Computed values

* ZnTe (zinc telluride), rhodium dopant on a zinc site (Rh_{Zn}): HSE 300 K emission peak width (FWHM) for capture of a CBM electron by the 0 charge state 0.28 eV
* hydroxylated α-Al2O3(0001), with 15.3 bridging OH per nm², reaction O-H* + Ta(NtBu)(NMe2)3 → O-Ta(NtBu)(NMe2)2* + HNMe2 (first ligand exchange), lateral cell size 1.37 nm²: rev-vdW-DF2//r2SCAN+rVV10 (remark: not checked against measurements; includes a rearrangement after desorption; other bonds change too) desorption energy of the gaseous byproduct -1.12 eV